Simulation summary

tetragonal ordered Mg0.5Cd0.5O [P4/mmm, no. 123] was studied in PBEsol, where its bulk modulus K equals 151 GPa.
Within PBE+rVV10L, a (10-10)-oriented trigonal MoTaN2 surface [P-3m1, no. 164] (film thickness 5.0 Å) is found to have a work function Φ of 4.68 eV.
Within PBE, a neutral carbon vacancy (VC) in tetragonal silicon carbide (SiC) [I-4m2, no. 119] (-1.2% biaxial (001) strain, 32-atom supercell, Si-rich conditions) is found to have an energy of formation of 3.45 eV.
CdZrO3 [R3c] was studied in MACE-MPA-0 (machine-learned potential), where its ΔE_f equals -2.55 eV atom⁻¹.
Within WC, a (001)-oriented B1 hafnium nitride surface (film thickness 8.9 Å) (remark: doubtful: it includes the strain energy of another functional's geometry) is found to have a surface formation energy of 1.81 J/m2.
Within PBE, Ga substituting for Al (site 1 of 5) in InAl5P6 [P1] (1 in 10) is found to have a ΔE_sub of 0.46 eV.
Within PBE, the (010) surface of RhWO2S2 [Cmmm] (8.0 Å film) (remark: doubtful: it includes the strain energy of another functional's geometry) is found to have a surface formation energy of 0.52 J/m2.
In experiments on AlN (P63mc), the ionisation energy is 9.5 eV (air-exposed epitaxial film, unchanged after sputter and anneal, synchrotron ARUPS). Within HSE06@PBE, the (110) face of cubic aluminum nitride (AlN) [F-43m, no. 216] (film thickness 7.7 Å) is found to have an ionization potential (IP) of 6.36 eV.